thermal ALD of iridium films on Ir(111) from IrCl(CO)3, with B2H6 as the second reactant, doses: 10 Pa for 2 s then 100 Pa for 10 s, with 5 s purges / a mean-field microkinetic model on r2SCAN+rVV10//rev-vdW-DF2 (worse than guessing on published processes) (remark: this model missed its lab check; the model has no sink for the precursor's carbon, so any that stays limits growth; saturation is unsure, as dense layers rebuild the surface; self-limited growth, with solid B2O3 favoured) / net Ir growth per cycle (100 °C) 0.17 atoms/nm²